Computed values

KHCO3 (space group P-1) by SCAN (remark: doubtful: it includes the strain energy of another functional's geometry) -> heat of formation -1.69 eV per atom
NiAl2S4 (space group C2/m) by PET-OMat-S (machine-learned potential) (remark: not the ground state) -> heat of formation -0.77 eV per atom
Cr4Al (space group I4/m) by OFR2 -> heat of formation -0.04 eV per atom
AgSmSe2 (space group R-3m) by PBEsol -> heat of formation -1.07 eV per atom
Pb3Cd2S5 (space group R-3m) by LAK (remark: doubtful: it includes the strain energy of another functional's geometry) -> heat of formation -0.75 eV per atom
Mg3Hg2Se2Te3 (space group Imm2) by MACE-MPA-0 (machine-learned potential) -> heat of formation -0.65 eV per atom
Sr2Ba2SiGe (space group Imma) by r2SCAN (remark: doubtful: it includes the strain energy of another functional's geometry) -> heat of formation -0.38 eV per atom
PbNbNO2 (space group P4/mmm) by r2SCAN -> heat of formation -1.65 eV per atom
AgAu2Al3In (space group Amm2) by PET-OMAD-S (machine-learned potential) -> heat of formation -0.09 eV per atom
Li2HgGeS3Se (space group P1), ordered, space group P1, 50% unlike pairs by AM05 (remark: doubtful: it includes the strain energy of another functional's geometry) -> heat of formation -0.80 eV per atom
TiScBr6 (space group R-3) by r2SCAN+D3(BJ) -> heat of formation -1.81 eV per atom
Sn8TeSe7 (space group Cm) by rev-vdW-DF2 -> heat of formation -0.44 eV per atom
SnSi6CGe6 (space group Cm) by r2SCAN -> heat of formation 0.16 eV per atom
Sc2MnAuC (space group P4/mmm) by PBEsol (remark: not the ground state) -> heat of formation -0.55 eV per atom
Re2MoSe4Te2 (space group P3m1) by HSE06 (remark: doubtful: it includes the strain energy of another functional's geometry) -> heat of formation -0.19 eV per atom
FeSnAl (space group I4mm) by LDA -> heat of formation -0.04 eV per atom
KClF6 (space group R-3m) by PBEsol -> heat of formation -1.26 eV per atom
Zr3Sn (space group P6_3/mmc) by PET-OMat-S (machine-learned potential) -> heat of formation -0.36 eV per atom
CuSnSb (space group F-43m) by r2SCAN+D3(BJ) -> heat of formation 0.12 eV per atom
Cr5Si (space group Cmmm) by SCAN (remark: doubtful: it includes the strain energy of another functional's geometry) -> heat of formation -0.18 eV per atom
Sc4AuHgC2 (space group P-6m2) by MS-B86bl -> heat of formation -0.60 eV per atom
TiCrAlC (space group P-3m1) by optB88-vdW (remark: doubtful: it includes the strain energy of another functional's geometry) -> heat of formation -0.47 eV per atom
Ni3Rh3Al2 (space group Pmmm) by PBEsol -> heat of formation -0.47 eV per atom
VW2 (space group I4/mmm) by r2SCAN -> heat of formation -0.10 eV per atom
Pt4Rh2NiAl7 (space group C2/m) by PBEsol -> heat of formation -0.95 eV per atom
Hf3VCo4 (space group P4/mmm) by PBEsol -> heat of formation -0.28 eV per atom
InAl2B2Sb4P (space group Imm2) by MACE-MPA-0 (machine-learned potential) -> heat of formation 0.10 eV per atom
Sr5Se4Te (space group I4/m) by r2SCAN+rVV10 -> heat of formation -2.30 eV per atom
Bi5SiS4 (space group I4/m) by rMS-RPBEl (remark: doubtful: it includes the strain energy of another functional's geometry) -> heat of formation 0.11 eV per atom
LaRu2Si (space group Cmcm) by r2SCAN -> heat of formation -0.65 eV per atom
VPt5Ag2 (space group I4/mmm) by PET-OMat-S (machine-learned potential) -> heat of formation -0.25 eV per atom
KBaAs (space group P-62m) by r2SCAN -> heat of formation -0.94 eV per atom